DFT results

Compound & Space group & Theory & Result \\
\hline
WRh & Pmma & HSEsol & density of states within about 0.4 eV of the Fermi level 0.410 states/eV per atom \\
UCo2Si2 & No. 69 & r²SCAN-L & density of states within about 0.4 eV of the Fermi level 0.815 states/eV per atom; spin polarisation near the Fermi level 23.24 %; largest spin moment on one atom 2.009 μB \\
MnRuSi & No. 8 & PBEsol & density of states within about 0.4 eV of the Fermi level 0.429 states/eV per atom; largest spin moment on one atom 2.351 μB \\
Ti2Se3Te & P-6m2 & SCAN+rVV10 & density of states within about 0.4 eV of the Fermi level 0.559 states/eV per atom \\